amorphous Ga-Zn-O with Ga:Zn = 2:1, O atom (bonded to 2 Ga and 1 Zn; 2.95 Å from the defect) at interstitial H (charge -1; as a hydroxyl; nearest metals Ga at 2.5 Å, Ga at 2.5 Å, Zn at 2.9 Å, Ga at 3.0 Å and Ga at 3.2 Å) by LAK on r2SCAN geometries (remark: such values missed their lab check; a learned potential made the glass; metals trap two of the electrons, and in HSE06 such forms are almost never as stable as charge +1; includes a lasting rearrangement of the glass) → oxygen-17 quadrupolar coupling C_Q 4.18 MHz
amorphous In-Ga-Zn oxide (In:Ga:Zn = 4:2:3), O atom (bonded to 1 In, 1 Ga and 2 Zn; 2.93 Å from the defect) at an O vacancy (charge +2; the missing O was bonded to 2 In and 1 Ga; nearest metals In at 2.3 Å, In at 2.3 Å, Ga at 2.4 Å, Zn at 2.6 Å and Zn at 3.4 Å) by DFT (r2SCAN) (remark: such values missed their lab check; a learned potential made the glass; the sign means little, as η is near 1) → oxygen-17 quadrupolar coupling C_Q 3.71 MHz, quadrupolar asymmetry parameter ηQ 1
a-InGaZnO (In:Ga:Zn = 1:3:2), O atom (bonded to 1 In and 3 Zn; 2.67 Å from the defect) at interstitial H (charge -1; as H on metal; nearest metals Zn at 1.8 Å, In at 1.9 Å, Ga at 2.7 Å, In at 3.2 Å and Ga at 3.2 Å) by DFT (r2SCAN) (remark: such values missed their lab check; a learned potential made the glass; usually not the lowest form at this charge) → oxygen-17 quadrupolar coupling C_Q -2.43 MHz, quadrupolar asymmetry parameter ηQ 0.19
amorphous In-Ga-Zn oxide (In:Ga:Zn = 2:1:3), O atom (bonded to 1 In, 1 Ga and 2 Zn; to 1 Ga and 2 Zn without the defect; 3.71 Å from the defect) at an O vacancy (charge +2; the missing O was bonded to 1 In, 1 Ga and 2 Zn; nearest metals Zn at 1.8 Å, In at 2.1 Å, Zn at 2.5 Å, Ga at 2.7 Å and Zn at 3.1 Å) by LAK on r2SCAN geometries (remark: such values missed their lab check; a learned potential made the glass; includes a lasting rearrangement of the glass) → oxygen-17 quadrupolar coupling C_Q -1.88 MHz
amorphous In-Ga-O with In:Ga = 1:1, O atom (bonded to 3 In and 1 Ga; 3.72 Å from the defect) at interstitial H (charge -1; as a hydroxyl; nearest metals Ga at 2.6 Å, In at 2.6 Å, In at 2.6 Å, In at 2.7 Å and In at 3.2 Å) by LAK on r2SCAN geometries (remark: such values missed their lab check; a learned potential made the glass; it may ionize in a larger cell; metals trap two of the electrons, and in HSE06 such forms are almost never as stable as charge +1) → oxygen-17 quadrupolar coupling C_Q 2.12 MHz
underdense amorphous InGaZnO4 of density 5.24 g/cm³, O atom (neighbours Ga at 1.85 Å (which has 4 O), Zn at 1.91 Å (3 O), Zn at 2.06 Å (4 O), Zn at 2.08 Å (3 O); 3.04 Å from the defect) at an O vacancy (charge 0; the missing O was bonded to 1 Ga and 3 Zn; nearest metals Ga at 1.6 Å, Zn at 1.7 Å, Zn at 2.5 Å, Zn at 2.6 Å and Zn at 3.7 Å) by LAK on r2SCAN geometries (remark: such values missed their lab check; a learned potential made the glass) → oxygen-17 quadrupolar coupling C_Q 2.28 MHz, quadrupolar asymmetry parameter ηQ 0.86
a-InGaZnO (In:Ga:Zn = 1:3:6), O atom (bonded to 1 Ga and 3 Zn at 1.83 to 2.04 Å), melt-quench model no. 3, without defects by LAK on r2SCAN geometries (remark: such values missed their lab check; a learned potential made the glass) → oxygen-17 quadrupolar coupling C_Q 2.58 MHz
a-InGaZnO (In:Ga:Zn = 2:1:1), O atom (bonded to 2 In and 2 Zn; 3.34 Å from the defect) at interstitial H (charge -1; as a hydroxyl; nearest metals In at 2.5 Å, In at 2.7 Å, Zn at 2.8 Å, Zn at 2.8 Å and In at 2.9 Å) by DFT (r2SCAN) (remark: such values missed their lab check; a learned potential made the glass; the structure isn't a minimum in HSE06; metals trap two of the electrons, and in HSE06 such forms are almost never as stable as charge +1; includes a lasting rearrangement of the glass) → oxygen-17 quadrupolar coupling C_Q 3.09 MHz, quadrupolar asymmetry parameter ηQ 0.70